DFT results

Formula  Symmetry  Theory  Energy per atom referenced to the Cc structure [meV/atom]
stishovite (silica)  P4_2/mnm  non-SCC DFTB (tight binding)  157.8
wurtzite Si0.5Ge0.5  P6_3mc  GFN1-xTB (tight binding)  26.36